DFT results

When SnGe5Se5Te (space group #156) (at 0.5 GPa) is calculated with PET-OMAD-S (machine-learned potential), the atomic volume is 23.0 A^3/atom.
We ran mBEEF on CrAuSe4 (space group #10) and found that its atomic volume is 23.2 A^3/atom.
We ran MS1 on Zr3Bi (space group #194) and found that its near-Fermi-level density of states (DOS, window half-width ≈ 0.2 eV) is 1.188 states/eV per atom.
We ran WC on Cs3Li3P2 (space group #166) and found that its average electron effective mass is 0.22 m₀.